Compound; Space group; Theory; Density of states at the Fermi level [per eV per atom]
Dy4BIBr4; C2/m; r2SCAN+rVV10; 0.38
Mn2Ni5Zn2; C2/m, no. 12; DFT (r2SCAN); 0.40